Simulation summary

Calculations on ScZr2N3 (space group I4/mmm) with r2SCAN yield a ρ of 6.30 g/cm3, an energy above the lowest-energy combination of other phases of 5 meV/atom and a D(E_F) of 0.24 per eV per atom.
Calculations on Ag2Al2SeS3 (space group C2) with r2SCAN+rVV10 yield a ρ of 4.25 g/cm3, an energy above the lowest-energy combination of other phases of 3 meV/atom and a cohesive energy of 4.06 eV/atom.
Calculations on Sc4Ge3O12 (space group P-1) with r2SCAN yield a ρ of 4.96 g/cm3, an energy above the lowest-energy combination of other phases of 76 meV/atom and a cohesive energy of 6.10 eV/atom.
When MoGe2 (β, MoSi2 type, I4/mmm) is measured, the density is 8.91 g/cm³ (X-ray). With vdW-DF-cx, we obtain for orthorhombic MoGe2 a ρ of 8.58 g/cm3, an energy above the lowest-energy combination of other phases of -122 meV/atom and a D(E_F) of 0.13 per eV per atom.
Calculations on Mn(SeO3)2 (space group P21/c) with r2SCAN yield a ρ of 4.08 g/cm3, an energy above the lowest-energy combination of other phases of -55 meV/atom and a cohesive energy of 4.01 eV/atom.
With r2SCAN+U, we obtain for MgPt3O6 (space group Cmmm) a ρ of 10.46 g/cm3.
Calculations on Mg2CdZnSe4 (space group I-42m) with r2SCAN yield a ρ of 4.34 g/cm3, an energy above the lowest-energy combination of other phases of 10 meV/atom and a cohesive energy of 3.14 eV/atom.
With r2SCAN+rVV10, we obtain for stannite Ag2CdGeSe4 a ρ of 5.72 g/cm3, an energy above the lowest-energy combination of other phases of 21 meV/atom and a cohesive energy of 3.15 eV/atom.
Calculations on Ti8O13 (space group R-3) with r2SCAN+rVV10 yield a ρ of 4.11 g/cm3, an energy above the lowest-energy combination of other phases of 51 meV/atom and a cohesive energy of 6.87 eV/atom.
Calculations on Mg3BiSb (space group P3m1) with r2SCAN yield a ρ of 4.96 g/cm3, an energy above the lowest-energy combination of other phases of 16 meV/atom and a cohesive energy of 2.40 eV/atom.
Calculations on ScFe3Si2 (space group Pmmn) with r2SCAN yield a ρ of 5.50 g/cm3, an energy above the lowest-energy combination of other phases of 38 meV/atom, a cohesive energy of 5.00 eV/atom and a D(E_F) of 0.46 per eV per atom.
With r2SCAN, we obtain for ScNiP (space group Pnma) a ρ of 5.39 g/cm3, an energy above the lowest-energy combination of other phases of -68 meV/atom, a cohesive energy of 5.30 eV/atom and a D(E_F) of 0.05 per eV per atom.